Calculations on Bi2Cu2InO4S2 (I4/mmm) with r²SCAN+rVV10 yield an optical absorption per unit volume of a small spherical particle in water between 400 and 700 nm of 4.1 μm²/μm³ and an optical absorption per unit volume of a small spherical particle in water between 700 and 1350 nm of 2.1 μm²/μm³.